one H2S molecule on free-standing graphene with a six-atom hole (one ring) whose 6 rim atoms are replaced by O, at the transition state for passing through by r2SCAN+rVV10 -> longest S-H bond length in the molecule 1.320 Å, pore widening, taken as the average in-plane shift of the nearest atoms away from the guest 0.05 Å, maximum atomic displacement in the sheet 0.08 Å, membrane deformation energy 0.11 eV, total magnetization 0.00 μB